{"compound": "tetragonal Al2Se5", "space_group": "I4/m", "method": "DFT (PBEsol)", "E_form [eV atom⁻¹]": -0.56}
{"compound": "monoclinic K3NaN4I2", "space_group": "Cm", "method": "DFT (PBEsol)", "bulk modulus B [GPa]": 13}